{"compound": "C4Cl3CoO4Pb", "space_group": "R3", "method": "rVV10", "atomic volume [Å³ per atom]": 20.0}
{"compound": "B20 PtAl", "space_group": "P213", "method": "WC", "density of states within about 0.2 eV of the Fermi energy [states/eV per atom]": 0.210}
{"compound": "NiVO4", "space_group": "P2/c", "system": "-1.5% uniaxial strain along [010]", "method": "r²SCAN", "largest Ni–ligand distance in the first coordination shell [angstrom]": 1.964, "average transverse strain [%]": 0.490}
{"compound": "intermetallic RhCu2Al4", "space_group": "Cmmm", "system": "(001) plane strained biaxially by -2%", "method": "r²SCAN", "calculated electronic band gap [eV]": 0.00}
{"compound": "L10 FeAu", "method": "r²SCAN", "atomic volume [Å³ per atom]": 15.0}
{"compound": "Hf5Se4 (hafnium selenide)", "space_group": "I4/m", "method": "SevenNet-0 (machine-learned potential)", "atomic volume [Å³ per atom]": 21.7}
{"compound": "Nb8Ru", "space_group": "I4/mmm", "system": "+1% uniaxial strain along [100]", "method": "DFT-LDA", "calculated electronic band gap [eV]": 0.00}
{"compound": "NbRu2Zn", "space_group": "Fm-3m", "method": "SCAN", "density of states within about 0.2 eV of the Fermi energy [states/eV per atom]": 0.810, "mean magnitude of the group velocity on the Fermi surface [10⁵ m/s]": 3.745}
{"compound": "intermetallic NbAl6", "space_group": "C2/m", "method": "PET-OMAD-S (machine-learned potential)", "E_f [eV atom⁻¹]": -0.12}
{"compound": "AgInTeSe", "space_group": "Cc", "system": "P1 chemical order, 67% hetero-pairs", "method": "GGA-PBEsol", "calculated electronic band gap [eV]": 0.00}
{"compound": "intermetallic Ba2ZnBi2", "space_group": "Ibam", "system": "ε_[010] = -2.4%, uniaxial", "method": "r²SCAN", "calculated electronic band gap [eV]": 0.30}
{"compound": "YZnSb (yttrium zinc antimonide)", "space_group": "P6_3/mmc", "method": "GGA-PBEsol", "bulk modulus B [GPa]": 68}
{"compound": "intermetallic La12Zn3Al", "space_group": "P4/mmm", "method": "SG4", "calculated electronic band gap [eV]": 0.00}
{"compound": "intermetallic MnPt7", "space_group": "I4/mmm", "system": "ε_[110] = +1.5%, uniaxial", "method": "LDA (VWN)", "total magnetic moment per atom [Bohr magnetons per atom]": 0.53}
{"compound": "intermetallic TaCu2", "space_group": "Immm", "method": "PET-OMat-S (machine-learned potential)", "remark": "doubtful: it relaxed to a cell whose proportions differ from the given one's by over 8%", "lowest ω_opt(Γ) (< 0 if imaginary) [cm-1]": 128.8}
{"compound": "Li2MnCl4", "space_group": "I-4", "method": "SCAN", "remark": "doubtful: it includes the strain energy of another functional's geometry", "E_f [eV atom⁻¹]": -1.82}